## BaHfBi2 in R-3m
DFT (LDA) results
electronic density of states near the Fermi level (within about 0.2 eV): 0.244 states/eV per atom
average Fermi velocity: 6.081 10⁵ m/s

## zinc-blende Si0.5Ge0.5 in F-43m, +2.25% uniaxial deformation along [110], cell otherwise fixed
WC results
calculated Eg: 0.3 eV
measured: Si0.5Ge0.5 (alloy, amorphous): optical gap 1.45 eV (film, hydrogenated a-Si,Ge:H, about 50 at.% Ge, glow discharge, Tauc plot)